Computed values

With HSE06, we obtain for an O vacancy with added N near the interface of monoclinic HfO2(001) on amorphous SiO2 (2.5 Å into the monoclinic HfO2 from interface 1) (remark: one site in one model; this method missed its lab check) an A_iso(14N) of the atom with the highest spin population, q = 0 of 16.8 MHz.